Relaxed structures from a DFT study of these cases:
- C on Si's site with added H near the interface of nitrided SiO2 on the polar faces of 4H-SiC
- C on Si's site near the interface of nitrided SiO2 on the polar faces of 4H-SiC

They can include metastable forms and reference structures, such as a clean host or a free molecule. Learned potentials proposed many of the starting structures, and made any amorphous part.

A periodic cell (C84H4N13O62Si121, charge -1), relaxed in r2SCAN:
284
Lattice="11.0972 0 0 -0.4268 11.089 0 -0.4669 -0.38 26.8402" pbc="T T T"
C 7.987 0.71 0.541
C 2.027 2.067 0.718
C 3.286 7.291 0.688
C 0.209 7.954 0.675
C 10.131 2.946 0.796
C 6.338 6.521 0.751
N 5.006 1.387 0.919
C 1.218 5.066 0.863
N 8.375 8.794 0.88
N 5.406 9.574 0.861
N 2.451 10.259 0.94
N 10.545 10.979 0.894
N 7.095 3.617 0.968
N 4.194 4.293 0.97
N 9.251 5.832 0.999
Si 9.73 1.143 1.306
Si 6.682 1.911 1.347
Si 5.027 7.86 1.276
Si 1.996 8.558 1.323
Si 10.047 9.296 1.289
Si 7.104 10.016 1.25
Si 1.578 0.332 1.361
Si 3.759 2.597 1.361
Si 0.765 3.341 1.425
Si 8.777 4.144 1.427
Si 5.842 4.785 1.436
Si 2.945 5.522 1.427
Si 8.049 7.084 1.397
Si 4.14 10.767 1.358
Si -0.157 6.258 1.459
C 1.579 0.388 3.246
C 9.684 1.144 3.208
C 6.711 1.868 3.237
C 4.995 7.783 3.192
C 1.994 8.506 3.22
C 10.127 9.248 3.202
C 7.13 10.039 3.179
C 4.144 10.744 3.244
C 3.715 2.602 3.256
C 0.747 3.345 3.289
C 8.831 4.099 3.293
C 5.856 4.839 3.3
C 2.884 5.573 3.292
C -0.118 6.298 3.309
C 7.98 7.067 3.271
Si 8.839 10.497 3.841
Si 6.279 0.152 3.874
Si 3.29 0.88 3.888
Si 0.301 1.616 3.881
Si 8.408 2.365 3.886
Si 5.428 3.101 3.898
Si 2.455 3.84 3.912
Si 10.547 4.572 3.918
Si 7.557 5.34 3.92
Si 4.584 6.074 3.905
Si 1.592 6.796 3.904
Si 9.69 7.548 3.9
Si 6.7 8.308 3.857
Si 3.712 9.016 3.859
Si 0.724 9.748 3.867
C 8.838 10.494 5.744
C 6.28 0.153 5.773
C 3.294 0.887 5.779
C 0.301 1.621 5.768
C 8.413 2.367 5.776
C 5.435 3.109 5.784
C 2.449 3.848 5.792
C 10.548 4.583 5.793
C 7.558 5.339 5.799
C 4.581 6.078 5.791
C 1.588 6.803 5.79
C 9.688 7.549 5.784
C 6.696 8.296 5.765
C 3.714 9.017 5.765
C 0.729 9.748 5.761
Si 1.584 0.384 6.388
Si 9.69 1.125 6.386
Si 6.709 1.875 6.414
Si 3.731 2.615 6.408
Si 0.736 3.351 6.403
Si 8.834 4.099 6.406
Si 5.853 4.84 6.425
Si 2.877 5.578 6.416
Si -0.128 6.316 6.406
Si 7.98 7.064 6.418
Si 4.996 7.799 6.419
Si 2.01 8.525 6.414
Si 10.119 9.271 6.402
Si 7.131 10.013 6.402
Si 4.146 10.743 6.406
C 1.588 0.384 8.26
C 9.689 1.124 8.26
C 6.708 1.881 8.301
C 3.738 2.624 8.281
C 0.736 3.357 8.278
C 8.828 4.108 8.276
C 5.849 4.842 8.313
C 2.878 5.582 8.293
C -0.133 6.324 8.278
C 7.982 7.063 8.309
C 4.995 7.796 8.31
C 2.009 8.527 8.304
C 10.121 9.276 8.287
C 7.13 10.012 8.294
C 4.148 10.745 8.297
Si -0.116 -0.087 8.916
Si 7.989 0.647 8.932
Si 4.999 1.384 8.938
Si 2.036 2.101 8.873
Si 10.095 2.857 8.864
Si 7.132 3.612 8.94
Si 1.164 5.115 8.893
Si 9.269 5.824 8.938
Si 0.294 8.038 8.939
Si 8.417 8.791 8.938
Si 2.437 10.252 8.935
Si 4.144 4.348 8.955
Si 6.275 6.569 8.958
Si 3.288 7.3 8.962
Si 5.425 9.514 8.95
C 2.047 2.096 10.722
C 10.087 2.857 10.711
C -0.108 -0.075 10.804
C 7.992 0.654 10.825
C 4.993 1.386 10.831
C 7.138 3.62 10.832
C 1.163 5.129 10.753
C 9.272 5.823 10.84
C 0.28 8.034 10.833
C 8.424 8.802 10.826
C 5.424 9.506 10.85
C 2.434 10.25 10.827
C 4.143 4.355 10.864
C 6.278 6.574 10.857
C 3.276 7.299 10.87
Si 0.736 3.354 11.151
Si 9.716 1.16 11.431
Si 6.702 1.892 11.444
Si 8.868 4.085 11.448
Si 1.597 0.412 11.453
Si 3.698 2.619 11.461
Si 5.864 4.848 11.492
Si 2.837 5.574 11.509
Si -0.119 6.301 11.503
Si 8.002 7.081 11.46
Si 4.978 7.781 11.52
Si 1.971 8.533 11.481
Si 10.135 9.303 11.461
Si 7.136 10.018 11.463
Si 4.141 10.741 11.464
C 0.743 3.326 12.874
C 9.732 1.191 13.329
C 6.688 1.901 13.31
C 8.031 7.117 13.327
C 7.16 10.026 13.348
C 1.576 0.302 13.377
C 3.665 2.614 13.367
C 8.904 4.069 13.365
C 5.9 4.859 13.403
C 2.804 5.565 13.448
C 4.931 7.765 13.445
C 1.844 8.644 13.353
C 10.283 9.38 13.355
C 4.152 10.725 13.352
C -0.126 6.265 13.453
C 0.723 9.826 13.727
Si 6.278 0.168 13.944
Si 0.38 1.801 13.874
Si 8.412 2.373 13.935
Si 2.208 3.759 13.898
Si -0.365 4.382 13.917
Si 7.676 5.371 13.932
Si 3.306 0.857 13.989
Si 5.415 3.138 13.99
Si 9.753 7.655 14.015
Si 6.697 8.298 13.99
Si 3.601 9.035 13.977
Si 8.89 10.566 13.963
Si 4.537 5.993 14.075
Si 1.525 6.827 14.133
H 0.724 9.834 14.821
C 0.751 3.268 15.19
O 7.946 5.488 15.542
H 6.716 8.296 15.472
O 3.639 0.964 15.611
O 8.39 2.195 15.575
O 3.409 8.969 15.592
O 8.593 10.755 15.592
N 6.319 0.406 15.686
N 5.369 3.097 15.747
O 4.534 5.671 15.711
N 9.591 7.794 15.735
N 1.574 6.834 15.908
Si 7.943 0.747 16.2
Si 5.059 1.449 16.275
H 0.738 3.231 16.279
Si 9.025 6.318 16.433
Si 2.115 8.472 16.482
N 0.813 9.501 16.54
O 10.358 5.355 16.635
Si 4.988 4.477 16.738
Si -0.572 8.715 16.96
Si 0.59 6.17 17.198
O 6.096 5.139 17.732
O 7.927 0.835 17.784
O 3.885 3.883 17.819
O 8.236 6.7 17.765
O 4.93 1.492 17.896
O -0.129 7.441 17.923
O 2.816 8.146 17.917
O 9.556 9.481 18.045
Si 6.881 6.306 18.526
O 1.169 5.516 18.609
Si 3.967 2.529 18.723
O 5.981 7.644 18.709
O 0.294 0.483 18.81
O 2.512 1.856 18.887
Si 7.625 0.384 19.296
Si 9.962 10.39 19.3
Si 2.552 8.718 19.389
O 2.13 10.282 19.362
O 6.073 10.297 19.361
Si 1.752 0.586 19.503
Si 5.579 8.791 19.779
O 9.029 -0.108 19.892
O 7.424 5.759 19.944
Si 0.682 6.3 19.993
O 7.325 1.737 20.131
O 1.465 7.743 20.118
O 4.004 8.724 20.117
O 4.551 2.762 20.207
O 10.144 6.13 20.153
O -0.423 9.742 20.649
Si 8.79 5.478 20.765
O 8.891 3.85 20.903
O 1.474 0.771 21.114
O 6.317 8.395 21.161
Si 7.853 2.685 21.346
O 1.191 5.58 21.381
Si 5.07 2.589 21.721
Si 0.219 10.657 21.841
O 6.481 3.371 21.899
O 5.395 1.052 22.148
O 8.551 6.122 22.225
O 7.668 10.354 22.204
O 8.564 1.804 22.511
Si 6.64 9.165 22.525
O 3.93 3.098 22.736
O 10.563 0.137 22.777
O 1.244 9.887 22.839
Si 8.993 0.324 23.009
Si 1.277 5.757 22.974
O 5.328 9.793 23.226
O 2.333 6.897 23.43
Si 5.282 0.212 23.523
Si 7.718 6.573 23.506
O 7.31 8.123 23.52
O 1.8 4.363 23.587
O 6.39 5.66 23.671
O -0.111 6.128 23.713
O 3.73 0.183 23.905
Si 3.161 3.644 24.034
Si 2.033 10.332 24.183
O 8.658 0.017 24.588
O 4.576 7.291 24.673
O 6.157 0.848 24.756
O 4.191 4.651 24.774
Si 5.283 5.836 24.822
O 8.627 6.486 24.822
Si 2.979 7.492 24.776
O 2.558 9.023 24.951
O 2.646 2.51 25.068
Si 10.132 6.041 25.083
O 1.511 0.11 25.156
O -0.058 2.137 25.21
O 8.268 2.375 25.348
Si 7.611 0.865 25.503
O 10.013 4.458 25.459
Si 1.421 1.639 25.685
Si 9.738 2.906 25.817
O 2.531 6.67 26.115
O -0.288 7.147 26.104
O 6.115 5.855 26.203
H 0.8 4.69 26.613

A periodic cell (C84H4N13O62Si121, net moment 1 μB), relaxed in r2SCAN:
284
Lattice="11.0972 0 0 -0.4268 11.089 0 -0.4669 -0.38 26.8402" pbc="T T T"
C 7.986 0.704 0.548
C 2.029 2.062 0.712
C 3.289 7.292 0.696
C 0.21 7.952 0.689
C 10.13 2.943 0.797
C 6.342 6.519 0.758
N 5.008 1.381 0.926
C 1.217 5.062 0.864
N 8.377 8.79 0.89
N 5.408 9.569 0.869
N 2.453 10.253 0.943
N 10.546 10.975 0.899
N 7.097 3.611 0.973
N 4.196 4.288 0.974
N 9.252 5.828 1.008
Si 9.73 1.138 1.31
Si 5.03 7.856 1.284
Si 1.996 8.555 1.334
Si 10.048 9.293 1.298
Si 7.105 10.01 1.259
Si 1.579 0.328 1.362
Si 6.683 1.905 1.355
Si 3.76 2.592 1.364
Si 0.766 3.335 1.425
Si 8.778 4.139 1.433
Si 5.844 4.78 1.438
Si 2.946 5.519 1.427
Si 8.05 7.08 1.407
Si 4.142 10.761 1.365
Si -0.156 6.254 1.468
C 9.686 1.137 3.215
C 6.713 1.859 3.245
C 4.997 7.777 3.201
C 1.996 8.501 3.231
C 10.128 9.243 3.212
C 7.132 10.032 3.189
C 1.581 0.382 3.251
C 3.716 2.595 3.26
C 0.749 3.337 3.292
C 8.834 4.091 3.3
C 5.859 4.832 3.304
C 2.885 5.568 3.295
C -0.117 6.292 3.318
C 7.982 7.061 3.281
C 4.146 10.736 3.252
Si 8.84 10.49 3.849
Si 6.28 0.143 3.883
Si 3.291 0.873 3.894
Si 0.303 1.608 3.886
Si 8.411 2.356 3.892
Si 5.431 3.093 3.9
Si 2.457 3.833 3.913
Si 10.55 4.565 3.922
Si 7.56 5.333 3.924
Si 4.586 6.067 3.907
Si 1.594 6.791 3.909
Si 9.693 7.543 3.907
Si 6.702 8.301 3.865
Si 3.713 9.01 3.867
Si 0.725 9.742 3.876
C 6.281 0.14 5.787
C 3.295 0.877 5.788
C 0.305 1.61 5.778
C 8.417 2.353 5.785
C 5.439 3.097 5.788
C 2.452 3.84 5.797
C 10.552 4.573 5.8
C 7.563 5.33 5.805
C 4.585 6.068 5.795
C 1.591 6.795 5.799
C 9.691 7.542 5.794
C 6.698 8.286 5.776
C 3.714 9.008 5.776
C 0.731 9.74 5.774
C 8.84 10.483 5.757
Si 1.586 0.374 6.4
Si 9.695 1.112 6.396
Si 6.713 1.862 6.418
Si 3.735 2.605 6.408
Si 0.739 3.34 6.404
Si 8.838 4.087 6.407
Si 5.857 4.828 6.421
Si 2.88 5.57 6.416
Si -0.126 6.308 6.409
Si 7.983 7.056 6.423
Si 4.996 7.789 6.423
Si 2.011 8.518 6.423
Si 10.121 9.262 6.413
Si 7.134 10.001 6.413
Si 4.145 10.732 6.417
C 1.591 0.372 8.282
C 9.697 1.106 8.277
C 6.713 1.864 8.309
C 3.744 2.611 8.283
C 0.739 3.345 8.282
C 8.832 4.091 8.28
C 5.855 4.828 8.309
C 2.883 5.573 8.296
C -0.132 6.313 8.285
C 7.986 7.052 8.32
C 4.993 7.785 8.319
C 2.008 8.518 8.322
C 10.126 9.265 8.308
C 7.137 9.996 8.312
C 4.145 10.73 8.317
Si -0.108 -0.104 8.942
Si 7.995 0.632 8.942
Si 5.003 1.371 8.941
Si 2.043 2.094 8.875
Si 10.099 2.839 8.868
Si 7.135 3.595 8.937
Si 4.15 4.336 8.943
Si 1.167 5.103 8.885
Si 9.27 5.807 8.934
Si 6.274 6.554 8.948
Si 0.296 8.025 8.949
Si 3.285 7.292 8.969
Si 8.427 8.777 8.958
Si 5.429 9.501 8.957
Si 2.433 10.239 8.963
C 2.059 2.099 10.725
C 10.094 2.833 10.718
C 1.17 5.118 10.742
C 8.001 0.634 10.842
C 4.998 1.369 10.837
C 7.14 3.598 10.833
C 4.153 4.343 10.848
C 9.269 5.797 10.837
C 6.272 6.554 10.843
C -0.09 -0.099 10.852
C 3.267 7.291 10.89
C 0.281 8.007 10.854
C 8.442 8.781 10.867
C 5.428 9.491 10.862
C 2.422 10.234 10.881
Si 0.74 3.348 11.143
Si 9.726 1.138 11.448
Si 6.707 1.871 11.448
Si 8.868 4.058 11.441
Si 7.988 7.045 11.445
Si 1.61 0.441 11.484
Si 3.717 2.617 11.456
Si 5.868 4.828 11.478
Si 2.846 5.548 11.489
Si -0.123 6.267 11.488
Si 4.98 7.762 11.505
Si 1.95 8.506 11.522
Si 10.166 9.271 11.514
Si 7.143 9.999 11.476
Si 4.144 10.728 11.473
C 0.738 3.372 12.865
C 6.695 1.874 13.319
C 7.97 7.036 13.307
C 1.655 0.62 13.394
C 9.761 1.159 13.352
C 3.723 2.645 13.364
C 8.898 4.034 13.361
C 5.903 4.835 13.392
C 2.833 5.496 13.423
C -0.15 6.218 13.444
C 4.926 7.739 13.422
C 1.81 8.459 13.448
C 7.17 9.995 13.367
C 4.14 10.712 13.366
C 10.261 9.221 13.465
H 0.919 10.731 13.787
Si 0.377 1.893 13.882
Si 8.42 2.339 13.933
Si 2.223 3.744 13.884
Si -0.38 4.382 13.898
Si 7.649 5.308 13.928
Si 3.613 9.001 13.944
Si 6.28 0.144 13.961
Si 3.367 0.936 13.992
Si 5.439 3.135 13.993
Si 9.653 7.52 13.959
Si 6.683 8.26 13.985
Si 8.9 10.531 13.993
Si 4.548 5.967 14.06
Si 1.545 6.665 14.091
C 0.566 9.095 14.147
C 0.749 3.322 15.188
H 6.686 8.239 15.466
O 3.649 0.983 15.625
O 8.404 2.181 15.574
O 7.913 5.4 15.551
O 3.471 8.914 15.569
N 0.659 9.229 15.601
O 8.583 10.731 15.615
N 6.315 0.402 15.705
O 4.557 5.679 15.703
N 9.434 7.711 15.666
N 5.392 3.103 15.758
N 1.643 6.71 15.876
Si 7.938 0.748 16.206
Si 2.1 8.376 16.241
Si 5.067 1.464 16.298
H 0.737 3.284 16.277
Si 8.958 6.254 16.442
Si 10.433 8.703 16.648
Si 5.01 4.489 16.736
O 10.338 5.386 16.697
Si 0.591 6.199 17.177
O 6.111 5.154 17.738
O -0.013 7.63 17.692
O 7.92 0.875 17.785
O 3.905 3.924 17.828
O 8.233 6.71 17.783
O 2.432 8.546 17.783
O 9.861 9.707 17.778
O 4.896 1.512 17.915
Si 6.871 6.324 18.547
O 1.143 5.633 18.616
O 5.976 7.668 18.684
Si 3.994 2.59 18.759
O 0.271 0.67 18.851
O 2.507 2.008 19.001
Si 10.028 10.456 19.199
Si 7.622 0.351 19.274
Si 2.42 8.88 19.346
O 6.002 10.334 19.309
O 2.077 10.455 19.456
Si 1.704 0.769 19.611
Si 5.514 8.828 19.718
O 8.561 10.744 19.741
O 3.919 8.735 19.909
O 7.415 5.798 19.968
Si 0.666 6.369 20.024
O 10.126 6.205 20.117
O 1.402 7.837 20.07
O 7.442 1.688 20.159
O 4.643 2.806 20.216
O -0.37 9.808 20.552
Si 8.798 5.499 20.761
O 8.932 3.871 20.856
O 6.166 8.454 21.142
O 1.368 0.893 21.206
Si 7.934 2.684 21.348
O 1.185 5.661 21.391
Si 5.135 2.608 21.74
Si 0.196 10.665 21.835
O 6.562 3.363 21.906
O 7.569 10.424 22.144
O 5.434 1.062 22.153
O 8.582 6.102 22.234
O 8.671 1.821 22.508
Si 6.582 9.201 22.495
O 3.994 3.12 22.749
O 10.503 -0.016 22.791
O 1.267 9.904 22.788
Si 8.954 0.303 23.006
Si 1.292 5.783 22.995
O 5.305 9.807 23.273
O 2.347 6.922 23.441
O 7.335 8.152 23.419
Si 5.274 0.239 23.539
O 1.836 4.371 23.535
Si 7.73 6.601 23.491
O 6.397 5.697 23.669
O -0.097 6.125 23.736
O 3.712 0.231 23.867
Si 3.187 3.66 24.032
Si 2.032 10.358 24.152
O 8.594 -0.012 24.569
O 4.59 7.317 24.688
O 6.128 0.878 24.78
O 4.197 4.68 24.78
Si 5.295 5.86 24.83
O 8.635 6.548 24.81
Si 2.993 7.525 24.787
O 2.572 9.06 24.925
O 1.499 0.131 25.118
O 2.648 2.533 25.061
Si 10.123 6.053 25.096
O -0.053 2.162 25.204
O 8.272 2.356 25.343
Si 7.592 0.861 25.515
O 9.971 4.47 25.457
Si 1.423 1.653 25.676
Si 9.732 2.91 25.818
O 2.53 6.705 26.118
O -0.287 7.146 26.119
O 6.129 5.865 26.208
H 0.794 4.689 26.614

A periodic cell (C84H4N13O62Si121, charge +1), relaxed in r2SCAN:
284
Lattice="11.0972 0 0 -0.4268 11.089 0 -0.4669 -0.38 26.8402" pbc="T T T"
C 7.987 0.703 0.55
C 2.031 2.062 0.713
C 3.29 7.291 0.697
C 0.212 7.952 0.69
C 10.132 2.942 0.798
C 6.344 6.517 0.758
N 5.009 1.379 0.928
C 1.218 5.061 0.865
N 8.378 8.789 0.891
N 5.409 9.568 0.87
N 2.454 10.253 0.944
N 10.547 10.974 0.9
N 7.098 3.609 0.975
N 4.197 4.287 0.975
N 9.253 5.827 1.01
Si 9.732 1.138 1.308
Si 5.031 7.855 1.282
Si 1.998 8.554 1.333
Si 10.049 9.292 1.296
Si 7.107 10.009 1.256
Si 1.581 0.327 1.359
Si 6.684 1.904 1.354
Si 3.761 2.591 1.362
Si 0.767 3.334 1.424
Si 8.78 4.138 1.431
Si 5.846 4.779 1.437
Si 2.948 5.517 1.426
Si 8.052 7.079 1.405
Si 4.143 10.76 1.363
Si -0.155 6.253 1.467
C 9.688 1.135 3.216
C 6.714 1.858 3.247
C 4.998 7.775 3.202
C 1.997 8.5 3.232
C 10.13 9.242 3.213
C 7.133 10.03 3.19
C 1.583 0.381 3.252
C 3.717 2.594 3.262
C 0.75 3.336 3.293
C 8.835 4.09 3.301
C 5.86 4.83 3.305
C 2.887 5.566 3.296
C -0.115 6.29 3.32
C 7.984 7.06 3.282
C 4.147 10.735 3.253
Si 8.842 10.489 3.845
Si 6.281 0.141 3.88
Si 3.292 0.871 3.891
Si 0.304 1.606 3.883
Si 8.412 2.354 3.889
Si 5.432 3.091 3.898
Si 2.458 3.832 3.911
Si 10.551 4.563 3.919
Si 7.562 5.331 3.921
Si 4.588 6.066 3.904
Si 1.595 6.789 3.905
Si 9.694 7.541 3.904
Si 6.703 8.3 3.861
Si 3.715 9.008 3.863
Si 0.726 9.741 3.872
C 6.282 0.138 5.788
C 3.296 0.875 5.79
C 0.306 1.608 5.78
C 8.418 2.351 5.787
C 5.44 3.095 5.79
C 2.453 3.838 5.798
C 10.553 4.571 5.8
C 7.564 5.328 5.806
C 4.586 6.066 5.796
C 1.592 6.794 5.799
C 9.693 7.54 5.795
C 6.699 8.284 5.777
C 3.716 9.006 5.776
C 0.732 9.739 5.775
C 8.841 10.481 5.758
Si 1.587 0.372 6.395
Si 9.697 1.11 6.392
Si 6.714 1.86 6.414
Si 3.736 2.603 6.403
Si 0.74 3.338 6.4
Si 8.839 4.085 6.402
Si 5.859 4.826 6.416
Si 2.882 5.568 6.41
Si -0.124 6.305 6.401
Si 7.984 7.054 6.417
Si 4.998 7.787 6.417
Si 2.013 8.516 6.415
Si 10.122 9.261 6.405
Si 7.136 9.999 6.408
Si 4.147 10.73 6.411
C 1.593 0.37 8.285
C 9.699 1.103 8.279
C 6.714 1.862 8.311
C 3.744 2.609 8.285
C 0.74 3.342 8.285
C 8.833 4.088 8.282
C 5.856 4.826 8.31
C 2.884 5.571 8.297
C -0.131 6.309 8.284
C 7.987 7.05 8.321
C 4.995 7.783 8.32
C 2.009 8.517 8.321
C 10.127 9.262 8.308
C 7.139 9.994 8.314
C 4.147 10.728 8.318
Si -0.107 -0.107 8.934
Si 7.996 0.63 8.937
Si 5.004 1.369 8.936
Si 2.045 2.093 8.871
Si 10.1 2.837 8.864
Si 7.136 3.593 8.932
Si 4.152 4.334 8.936
Si 1.168 5.1 8.878
Si 9.271 5.803 8.926
Si 6.275 6.551 8.941
Si 0.297 8.02 8.935
Si 8.428 8.775 8.95
Si 3.287 7.29 8.958
Si 5.431 9.499 8.951
Si 2.436 10.237 8.953
C 2.06 2.096 10.728
C 10.095 2.829 10.721
C 1.17 5.114 10.743
C 8.002 0.632 10.844
C 4.998 1.368 10.839
C 7.14 3.596 10.833
C 4.154 4.343 10.848
C 9.271 5.793 10.838
C 6.273 6.553 10.842
C 0.283 8 10.848
C -0.089 -0.103 10.857
C 3.267 7.292 10.89
C 8.447 8.78 10.869
C 5.432 9.49 10.863
C 2.425 10.233 10.882
Si 0.74 3.345 11.14
Si 9.725 1.134 11.443
Si 6.708 1.869 11.445
Si 8.867 4.053 11.435
Si 7.989 7.042 11.432
Si 1.611 0.44 11.475
Si 3.718 2.617 11.451
Si 5.869 4.827 11.471
Si 2.848 5.548 11.476
Si -0.123 6.262 11.475
Si 4.983 7.762 11.495
Si 1.948 8.508 11.496
Si 10.173 9.265 11.492
Si 7.146 9.999 11.472
Si 4.149 10.727 11.466
C 0.738 3.375 12.865
C 6.693 1.871 13.319
C 7.973 7.04 13.3
C 1.657 0.627 13.398
C 9.765 1.149 13.356
C 3.722 2.65 13.365
C 8.898 4.028 13.362
C 5.904 4.837 13.389
C 2.836 5.505 13.416
C 4.926 7.738 13.42
C 1.799 8.485 13.447
C 7.175 9.992 13.37
C 4.138 10.707 13.367
C -0.151 6.217 13.455
C 10.297 9.223 13.475
H 0.903 10.777 13.819
Si 0.373 1.901 13.884
Si 8.417 2.333 13.936
Si 2.222 3.744 13.884
Si -0.386 4.374 13.9
Si 7.648 5.302 13.925
Si 6.282 0.146 13.966
Si 3.376 0.942 13.996
Si 5.442 3.135 13.997
Si 9.64 7.494 13.965
Si 6.682 8.261 13.986
Si 3.632 9.001 13.951
Si 8.89 10.535 14.01
Si 4.555 5.965 14.06
Si 1.543 6.63 14.104
C 0.571 9.069 14.156
C 0.747 3.327 15.193
O 7.903 5.402 15.549
H 6.684 8.231 15.466
N 0.652 9.145 15.522
O 3.649 0.979 15.627
O 8.407 2.176 15.576
O 3.482 8.904 15.574
O 8.582 10.727 15.629
N 6.312 0.402 15.708
O 4.551 5.679 15.701
N 9.411 7.713 15.664
N 5.391 3.105 15.759
N 1.647 6.687 15.883
Si 7.932 0.751 16.219
Si 5.066 1.468 16.307
H 0.735 3.286 16.281
Si 2.144 8.32 16.253
Si 8.933 6.253 16.453
Si 5.01 4.492 16.743
O 10.321 5.396 16.7
Si 10.389 8.705 16.651
Si 0.575 6.192 17.191
O 6.112 5.166 17.733
O -0.005 7.65 17.657
O 7.91 0.881 17.792
O 3.904 3.928 17.829
O 8.214 6.737 17.782
O 2.424 8.551 17.784
O 9.923 9.765 17.753
O 4.888 1.516 17.918
O 1.131 5.644 18.622
Si 6.855 6.336 18.56
O 5.95 7.673 18.692
Si 3.992 2.596 18.77
O 0.244 0.718 18.886
O 2.501 2.022 19.004
Si 10.03 10.481 19.212
Si 7.609 0.342 19.281
O 5.974 10.342 19.303
Si 2.401 8.896 19.356
O 2.044 10.468 19.421
Si 1.694 0.793 19.626
Si 5.495 8.838 19.729
O 8.536 10.685 19.706
O 3.898 8.75 19.914
O 7.413 5.805 19.97
Si 0.655 6.373 20.043
O 10.117 6.21 20.11
O 1.378 7.848 20.059
O 7.461 1.676 20.168
O 4.649 2.808 20.219
O -0.37 9.828 20.556
O 8.932 3.871 20.847
Si 8.794 5.498 20.767
O 6.154 8.468 21.145
O 1.386 0.896 21.223
Si 7.939 2.685 21.355
O 1.184 5.67 21.399
Si 5.139 2.611 21.748
O 6.567 3.367 21.901
Si 0.202 10.672 21.851
O 7.577 10.431 22.136
O 5.439 1.066 22.157
O 8.585 6.097 22.239
O 8.678 1.827 22.516
Si 6.588 9.21 22.499
O 3.995 3.125 22.75
O 10.505 -0.007 22.797
O 1.269 9.899 22.793
Si 8.954 0.307 23.012
Si 1.294 5.786 23.008
O 5.316 9.814 23.283
O 2.351 6.926 23.445
O 7.348 8.155 23.408
Si 5.276 0.244 23.546
O 1.837 4.372 23.537
Si 7.732 6.603 23.495
O 6.398 5.701 23.668
O -0.097 6.129 23.74
O 3.712 0.231 23.863
Si 3.189 3.662 24.036
Si 2.036 10.357 24.158
O 8.586 -0.014 24.57
O 4.595 7.319 24.694
O 6.125 0.888 24.787
O 4.199 4.682 24.781
Si 5.298 5.861 24.831
O 8.635 6.551 24.814
Si 2.998 7.527 24.791
O 2.578 9.062 24.932
O 1.5 0.131 25.119
O 2.651 2.532 25.062
Si 10.122 6.054 25.1
O -0.052 2.163 25.204
O 8.274 2.356 25.345
Si 7.59 0.864 25.518
O 9.972 4.471 25.459
Si 1.425 1.654 25.676
Si 9.734 2.91 25.818
O 2.531 6.704 26.12
O -0.285 7.146 26.122
O 6.134 5.862 26.209
H 0.795 4.688 26.614
